PET-MAD-S 1.6 (machine-learned potential) predicts that SrPd₂Au₄ (space group I4/mmm) has an incompressibility of 102 GPa.

SevenNet-0 (machine-learned potential) predicts that NbNi₄Ga (space group C2/m) (-1% equibiaxial strain in (010)) has an E(ε) − E(0) of 0.951 meV/atom and a ⟨σ∥⟩ (tension positive) of -1.242 GPa.

HSE06 predicts that BeCu₂GeS₄ (space group I-42m) has a ΔHf of -0.61 eV/atom.

r2SCAN predicts that AlB2-type NbB₂ ([11-20]–[0001] shear strain: +2.4%) has a density of states within about 0.2 eV of the Fermi energy of 0.329 states/eV per atom, an average electron speed at the Fermi level of 8.529 10⁵ m/s, an E(ε) − E(0) of 3.935 meV/atom and a stress in shear of 5.561 GPa.

MACE-MPA-0 (machine-learned potential) gives Cu₂CdSnSe₃S (space group Cm) a ΔHf of -0.39 eV/atom.

r²SCAN+rVV10 predicts that TiWSSe₃ (space group P3m1) has a D_calc of 6.758 g/cm³, an average nearest-neighbor distance ⟨dNN⟩ of 2.498 angstrom, a lattice parameter a of 3.411 angstrom, a unit-cell parameter c of 12.21 angstrom and an average distance from the W site to its 6 nearest neighbors of 2.497 angstrom.

PBEsol+SOC predicts that Hf₃Ti₂In (space group Cmmm) has a density of states within about 0.2 eV of the Fermi energy of 1.255 states/eV per atom.

rVV10 gives Tl₃TeI (space group C2/m) a S-wave velocity of the polycrystalline material of 0.866 km/s and a Debye temperature derived from elastic moduli of 85.81 K.

PBEsol predicts that NiAs-type CoSb has a ΔHf of -0.22 eV/atom. Measurements on CoSb (P63/mmc) find a formation enthalpy of -41.8 kJ/mol (γ).

PBEsol predicts that Nb₄TaMo₃ (space group P4/mmm) has a computed E_gap of 0.00 eV.

PET-OMat-S (machine-learned potential) predicts that CrFeIr₂ (space group I-4m2) (remark: without LO-TO splitting) has a highest phonon wavenumber at q = 0 (without LO–TO splitting) of 234 cm-1.

LDA predicts that ZrIrPtZn (space group I-4m2) has a ΔHf of -0.80 eV/atom.

PET-OMat-S (machine-learned potential) predicts that LaTiSiGe₂ (space group I-4m2) has a ΔHf of -0.53 eV/atom.

HSE06 predicts that Ca₂Cu₂AsSb (space group P-6m2) (remark: without LO-TO splitting) has a highest phonon wavenumber at q = 0 (without LO–TO splitting) of 237 cm-1.

r2SCAN predicts that Nb2TaC3 (space group Immm) has a resistivity ρ at 300 K of 23.7 micro-ohm cm.

PBE0+SOC predicts that Hg₄Be₃Se₂Te₅ (space group R3m) has a volume of 27.7 Å3/atom.